DFT results

According to DD-RSH-CAM, a bismuth substitutional on indium in indium aluminum nitride InAl7N8 in Cm, No. 8 (an ordered alloy) has a distance from the Bi atom to its nearest neighbour, N (charge +2) of 2.05 Å, a displacement of the Bi atom from the lattice site (charge +2) of 0.01 Å, a distance from the Bi atom to its nearest neighbour, N (charge +1) of 2.12 Å, a displacement of the Bi atom from the lattice site (charge +1) of 0.04 Å, a distance from the Bi atom to its nearest neighbour, N (charge 0) of 2.17 Å and a displacement of the Bi atom from the lattice site (charge 0) of 0.10 Å. According to DD-RSH-CAM, a bismuth substitutional on boron in h-BN in P6_3/mmc, No. 194 has a distance from the Bi atom to its nearest neighbour, N (charge +1) of 2.06 Å, a displacement of the Bi atom from the lattice site (charge +1) of 0.99 Å, a distance from the Bi atom to its nearest neighbour, N (charge 0) of 2.05 Å, a displacement of the Bi atom from the lattice site (charge 0) of 0.90 Å, a distance from the Bi atom to its nearest neighbour, N (charge -2) of 2.11 Å and a displacement of the Bi atom from the lattice site (charge -2) of 1.12 Å.